Calculated properties

- lithium zirconium nitride (space group P-3m1): GGA-PBEsol static permittivity 33.9